{"compound": "amorphous La2Si2O7", "system": "reaction La-O + CH3OH → La-OCH3 + H-O of one molecule with one La-O bond, at one 2.74 Å bond picked as typical, with the attacked La bonded to 7 O, and the leaving O to 4 La at angles of 94°, 105° and 133° to the bond, with the molecule beside it, before it reacts", "method": "r²SCAN+rVV10", "remark": "a learned potential made the glass; other bonds change too", "La···O separation of the attacked centre and the leaving atom [Å]": 3.63, "distance of the molecule's oxygen atom from the attacked lanthanum atom [Å]": 2.37, "r(O_mol···H_transferred) [Å]": 1.19, "distance of the transferred hydrogen atom from the leaving oxygen atom [Å]": 3.52}